Q: What does optB88-vdW//rev-vdW-DF2 give for the reaction Ru(acac)2(CO)2* → Ru(acac)2(CO)* + CO* on Ru(10-15) precovered with 5.9 O per nm² (1.69 nm² cell, acac: acetylacetonate) (remark: the same calculation in rev-vdW-DF2 missed its lab check on clean surfaces' barriers; the layer rearranges into a higher form than its reference, and a lower one may exist; the search may have missed a lower arrangement of the layer; any barrier to entering the layer is left out)?
A: The energy of the transition state relative to the gas-phase reactant is -2.09 eV.